Simulation summary

At the r2SCAN level, Y6CO3N2 (C2/m, monoclinic) (remark: metallic, and in good metals electrons carry most of the heat) shows a K/μ of 1.43, a v_l of 7.15 km/s, a transverse wave speed c_T of 4.30 km/s, a Debye sound velocity v_D of 4.76 km/s, a θ_Debye of 580 K and an amorphous limit of the lattice thermal conductivity of 1.5 W/mK.